Computed values

| compound | case | theory | remark | thickness-mode electromechanical coupling coefficient kt² [%] |
|---|---|---|---|---|
| wurtzite AlN with 16.7% Zn and 16.7% Ge on the cation sublattice | no applied stress, one SQS realization with cell contents Al$_{32}$Zn$_{8}$Ge$_{8}$N$_{48}$ | r²SCAN | the same calculation in r2SCAN+rVV10 missed its lab check | 3.3 |
| wurtzite GaN doped with 33.3% Y on the cation sites | (0001) film, 0% biaxial strain, one Ga$_{32}$Y$_{16}$N$_{48}$ SQS | PBEsol | not checked against measurements | 11.4 |
| wurtzite GaN with Sc on 8.33% of the cation sites | stress-free, one quasi-random Ga44Sc4N48 cell | r2SCAN+rVV10 | not checked against measurements | 2.8 |
| wurtzite AlN doped with 8.33% B on the cation sites | (0001) film, 0% biaxial strain, one Al$_{44}$B$_{4}$N$_{48}$ SQS | r²SCAN | the same calculation in r2SCAN+rVV10 missed its lab check | 5.0 |